A Zn atom (bonded to 4 O; 2.46 Å from the defect) at interstitial H (charge -1; as a hydroxyl; nearest metals Zn at 2.2 Å, Zn at 2.4 Å, Zn at 2.5 Å, Zn at 2.6 Å and Zn at 2.7 Å) in amorphous Ga-Zn-O with Ga:Zn = 1:2 was studied in LAK on r²SCAN geometries (remark: such values missed their lab check; a learned potential made the glass; metals trap two of the electrons, and in HSE06 such forms are almost never as stable as charge +1; includes a lasting rearrangement of the glass), where its zinc-67 quadrupolar coupling C_Q equals 27.4 MHz.
A free-standing 0.45 nm diameter [100] nanowire of TiSi2 (space group Cmcm) (4 atoms per repeat, as TiSi3) was studied in PBEsol on rescaled r²SCAN geometries (remark: not checked against measurements; partly reconstructed from the ideal cut), where its per-atom excess energy E<sub>exc</sub> vs. bulk (0 K, extra atoms vs. diamond Si) equals 1.779 eV atom⁻¹ and its 0 K surface excess energy per nominal area with a diamond-cubic silicon reservoir for off-stoichiometric atoms equals 2.30 J m⁻².
the reaction WO2Cl2* + H* → WO2Cl* + HCl* on Si-terminated tetragonal WSi2(112) precovered with 7.2 H per nm² (1.24 nm² cell) was studied in rev-vdW-DF2 (remark: this method missed its lab check on clean surfaces' barriers; the layer rearranges into a higher form than its reference, and a lower one may exist), where its E<sub>TS</sub> − E<sub>IS</sub>, with the reactants adsorbed separately as the initial state equals 1.71 eV and its E<sub>TS</sub>(covered) − E<sub>TS</sub>(clean), both relative to the gas phase equals 0.35 eV.
Within r²SCAN, gold in place of an tungsten atom in amorphous Ni<sub>55</sub>W<sub>45</sub> (mean across local environments, one per site) (remark: a learned potential made the glass) is found to have a QTAIM charge of Au of -0.86 e, a V<sub>Bader</sub>(Au) of 18.5 Å³, a magnetic moment of the gold atom, m(Au) of 0 μ_B and a d<sub>min</sub>(Au–X), X = any neighbouring atom of 2.58 Å.
Within DD-RSH-CAM, Pb at the Cd position in wurtzite cadmium selenide (remark: a further charge may be stable) is found to have a highest stable defect charge state of 2 e and a lowest value of q among the stable charge states of 0.00 e.
Within r²SCAN on r²SCAN+rVV10 geometries, a surface Al atom (bonded to 5 O, and to O of the adsorbate; 1.9 Å below the adsorbate-free surface's top heavy atom) beside intact adsorbed Hf(OEt)4 on amorphous Al<sub>2</sub>O<sub>3</sub> with 7.2 OH groups/nm² (adsorbed at a surface density of 0.45 × 10¹⁴ per cm²) (remark: one small patch, and a learned potential made the glass; the surface is metastable, as it has a lower form; a bond of the surface opens) is found to have an atoms-in-molecules (AIM) charge on Al in the ground state of 2.52 e and a Bader charge of Al with the core hole (hole charge included) of 2.96 e.
hexagonal SiC (4H, P6₃mc) with 1.3×10²¹ Mg atoms/cm³ occupying 2.78% of the C positions (periodic array of neutral dopants, site beside 4 Si (quasi-cubic), at the undoped r2SCAN lattice, site symmetry 1, no spin-orbit coupling) was studied in TASK on r²SCAN geometries (remark: not checked against measurements; another form is close in energy, and other methods may prefer it; one dopant per cell can't show mixed charge states), where its host-band free-carrier count per dopant equals 0.00.
A Zn atom (bonded to 4 O; 2.48 Å from the defect) at interstitial H (charge +1; as a hydroxyl; nearest metals Zn at 2.5 Å, Zn at 2.5 Å, Zn at 2.6 Å, Zn at 2.8 Å and Zn at 2.9 Å) in amorphous Ga-Zn-O with Ga:Zn = 1:5 was studied in LAK on r²SCAN geometries (remark: such values missed their lab check; a learned potential made the glass; includes a lasting rearrangement of the glass; the sign means little, as η is near 1), where its zinc-67 quadrupolar coupling C_Q equals -14.8 MHz.